Simulation summary

According to ωB97X-D3(BJ), the gas-phase silylation Rh(hfac)(CO)2 + Si2H6 → Rh(SiH3)(CO)2 + SiH3OC(CF3)(CHC(CF3)(O)) (hfac: hexafluoroacetylacetonate) has an entropy of the singlet transition state for step 2 of 2 relative to the separated reactants at 298 K and 1 bar of -166.7 J/(mol K) and a ΔZPE‡ relative to separated reactants (singlet path, step 2 of 2) of 4.5 kJ mol⁻¹.
At the ωB97X-D3(BJ) level, the gas-phase ligand-exchange reaction TiI4 + TiCl4 → TiClI3 + TiCl3I shows an entropy of the singlet transition state for step 1 of 2 relative to the separated reactants at 298 K and 1 bar of -161.5 J/(mol K) and a ΔZPE‡ relative to separated reactants (singlet path, step 1 of 2) of 1.1 kJ mol⁻¹.
At the ωB97X-D3(BJ) level, the gas-phase ligand exchange Ni(EtCp)2 + AlH3 → NiH(EtCp) + AlH2(EtCp) shows a transition-state entropy at 298 K and 1 bar (relative to the separated reactants, triplet path, step 1 of 2) of -161.5 J/(mol K) and a zero-point contribution to the transition-state enthalpy (relative to the separated reactants, triplet path, step 1 of 2) of 7.5 kJ/mol.
At the ωB97X-D3(BJ) level, the gas-phase silylation Ir(MeCp)(cod) + SiH4 → Ir(SiH3)(cod) + MeCpH (MeCpH: 1-methylcyclopentadiene, cod: 1,5-cyclooctadiene) shows an entropy of the singlet transition state for step 1 of 2 relative to the separated reactants at 298 K and 1 bar of -151.1 J/(mol K) and a ΔZPE‡ relative to separated reactants (singlet path, step 1 of 2) of 5.1 kJ mol⁻¹.
According to ωB97X-D3(BJ), the gas-phase conversion of NbBr5 to Nb(NH2NH)Br4 via protonolysis by N2H4 with release of HBr has an entropy of the singlet transition state for step 1 of 2 relative to the separated reactants at 298 K and 1 bar of -194.5 J/(mol K) and a ΔZPE‡ relative to separated reactants (singlet path, step 1 of 2) of 7.4 kJ mol⁻¹.
At the ωB97X-D3(BJ) level, the gas-phase ligand exchange Ir(MeCp)(chd) + AlCl3 → Ir(chd)Cl + Al(MeCp)Cl2 (chd: 1,3-cyclohexadiene) shows an entropy of the singlet transition state for step 1 of 2 relative to the separated reactants at 298 K and 1 bar of -187.8 J/(mol K) and a ΔZPE‡ relative to separated reactants (singlet path, step 1 of 2) of 1.1 kJ mol⁻¹.
According to ωB97X-D3(BJ), the gas-phase protolysis PtCl2(CO)2 + CH3OH → Pt(CH3O)Cl(CO)2 + HCl has an entropy of the singlet transition state for step 1 of 2 relative to the separated reactants at 298 K and 1 bar of -157.7 J/(mol K) and a ΔZPE‡ relative to separated reactants (singlet path, step 1 of 2) of 4.0 kJ mol⁻¹.
According to ωB97X-D3(BJ), the gas-phase ligand exchange Mo(CH2CHCH2)Cp(CO)2 + AlCl3 → MoCpCl(CO)2 + Al(CH2CHCH2)Cl2 has an entropy of the singlet transition state for step 1 of 2 relative to the separated reactants at 298 K and 1 bar of -186.0 J/(mol K) and a ΔZPE‡ relative to separated reactants (singlet path, step 1 of 2) of 1.9 kJ mol⁻¹.
At the ωB97X-D3(BJ) level, the gas-phase conversion of MoO2I2 to MoO2(NH2NH)I via protonolysis by N2H4 with release of HI shows an entropy of the singlet transition state for step 2 of 2 relative to the separated reactants at 298 K and 1 bar of -168.2 J/(mol K) and a ΔZPE‡ relative to separated reactants (singlet path, step 2 of 2) of -10.6 kJ mol⁻¹.
At the ωB97X-D3(BJ) level, the gas-phase silylation RhCl(PF3)2 + SiH2Cl2 → Rh(SiHCl2)(PF3)2 + HCl shows an entropy of the singlet transition state for step 1 of 2 relative to the separated reactants at 298 K and 1 bar of -192.7 J/(mol K) and a ΔZPE‡ relative to separated reactants (singlet path, step 1 of 2) of 2.1 kJ mol⁻¹.
According to ωB97X-D3(BJ), the gas-phase silylation Ir(acac)(CO)2 + SiH4 → Ir(SiH3)(CO)2 + Hacac (Hacac: acetylacetone (enol), acac: acetylacetonate) has an entropy of the singlet transition state for step 1 of 2 relative to the separated reactants at 298 K and 1 bar of -132.8 J/(mol K) and a ΔZPE‡ relative to separated reactants (singlet path, step 1 of 2) of 3.1 kJ mol⁻¹.
At the ωB97X-D3(BJ) level, the bimolecular oxidative-addition reaction between PtCl2(CO)(g) and H2(g) producing PtH2Cl2(CO)(g) shows an entropy of the singlet transition state for step 2 of 2 relative to the separated reactants at 298 K and 1 bar of -108.6 J/(mol K) and a ΔZPE‡ relative to separated reactants (singlet path, step 2 of 2) of 10.9 kJ mol⁻¹.